First-principles data

Q: What does DFT-r2SCAN give for a neutral O vacancy (V_O) (6-fold site) in Mg6MnO8 (space group Fm-3m, no. 225) (30-atom supercell, referenced to the pure elements)?
A: The ΔEf is 7.4 eV.

Task: estimate the DFT (LDA) result for a neutral Ga-on-Sb antisite defect (Ga_Sb) (site 2 of 6) in Ga5AlSb6 (space group Pm, no. 6) (24-atom supercell, referenced to the pure elements) (remark: doubtful: it includes the strain energy of another functional's geometry).
Answer: ΔEf 1.3 eV

Task: estimate the DFT-HSE06 result for a neutral Zr vacancy (V_Zr) (next to 6 N) in Hf3Zr2C2N3 (space group Cm, no. 8) (30-atom supercell, referenced to the pure elements) (remark: doubtful: it includes the strain energy of another functional's geometry).
Answer: ΔEf 3.4 eV

Q: What does DFT-PBEsol give for a neutral Hf vacancy (V_Hf) (site 1 of 4) in Hf4Nb2TiC7 (space group Imm2, no. 44) (28-atom supercell, referenced to the pure elements)?
A: The ΔEf is 8.1 eV.

Task: estimate the DFT-HSE06 result for a neutral Sn vacancy (V_Sn) in Ba3AlSn2O9 (space group P-3m1, no. 164) (30-atom supercell, referenced to the pure elements) (remark: doubtful: it includes the strain energy of another functional's geometry).
Answer: ΔEf 13.0 eV

Q: What does DFT (LDA) give for a neutral Rb vacancy (V_Rb) in rubidium trichlorostannate (RbSnCl3) (space group R-3, no. 148) (30-atom supercell, referenced to the pure elements) (remark: doubtful: it includes the strain energy of another functional's geometry)?
A: The ΔEf is 4.7 eV.

Q: What does MACE-MPA-0 (machine-learned potential) give for a neutral Te interstitial in Pb7S3Se3Te (space group P1) (28-atom cell, from the pure elements)?
A: The ΔEf is 1.7 eV.

Q: What does DFT-PBEsol give for a neutral Si vacancy (V_Si) in SrNi3Si2 (space group P6_3/mmc, no. 194) (36-atom supercell, referenced to the pure elements)?
A: The ΔEf is 2.8 eV.

Q: What does DFT (LDA) give for a neutral P-on-Cu antisite defect (P_Cu) in YCu4P2 (space group P4_2/mnm, no. 136) (28-atom supercell, referenced to the pure elements) (remark: doubtful: it includes the strain energy of another functional's geometry)?
A: The ΔEf is 1.3 eV.

Q: What does optPBE-vdW give for a neutral I vacancy (V_I) in a sheet of Mg2MnI6 (36-atom supercell, referenced to the pure elements) (remark: doubtful: it includes the strain energy of another functional's geometry)?
A: The ΔEf is 3.0 eV.

Q: What does DFT-HSE06 give for a neutral Nb vacancy (site 3 of 3) in Nb7Rh (space group R-3m) (32-atom cell, Rh-rich) (remark: doubtful: it includes the strain energy of another functional's geometry)?
A: The ΔEf is 3.5 eV.

Q: What does DFT-PBEsol give for a neutral Ga-on-Sb antisite defect (Ga_Sb) (site 2 of 3) in In3Ga3PSb5 (space group Pmm2, no. 25) (24-atom supercell, referenced to the pure elements)?
A: The ΔEf is 1.1 eV.

Task: estimate the DFT-r2SCAN result for a neutral In-on-Sb antisite defect (In_Sb) (site 3 of 5) in InSb5Te9 (space group P3m1, no. 156) (45-atom supercell, referenced to the pure elements) (remark: doubtful: it includes the strain energy of another functional's geometry).
Answer: ΔEf -0.6 eV

Q: What does DFT-HSE06 give for a neutral Ga-on-Zn antisite defect (Ga_Zn) in TiZnGa (space group P-6m2, no. 187) (36-atom supercell, referenced to the pure elements) (remark: doubtful: it includes the strain energy of another functional's geometry)?
A: The ΔEf is -0.2 eV.

Q: What does GAM give for a neutral Y vacancy (V_Y) in Y3Ir2In4 (space group P-6, no. 174) (27-atom supercell, referenced to the pure elements) (remark: doubtful: it includes the strain energy of another functional's geometry)?
A: The ΔEf is 3.4 eV.

Q: What does DFT-PBEsol give for a neutral Sn-on-Se antisite defect (Sn_Se) (next to 5 Pb and 1 Sn) in Pb3SnSe4 (space group P-1, no. 2) (32-atom supercell, referenced to the pure elements) (remark: doubtful)?
A: The ΔEf is 2.1 eV.